- molybdenum nitride (Mo5N4) (R-3m, No. 166): DFT-r2SCAN rigidity modulus 160 GPa, E-modulus 417 GPa
- SnLi2Se2Cl2 (R-3m, No. 166): Meep, on r²SCAN with the gap of HSE06 extinction ratio of the wire-grid polariser at a wavelength of 193 nm 33.0 dB, 193 nm transmittance as a wire-grid polarizer 28 %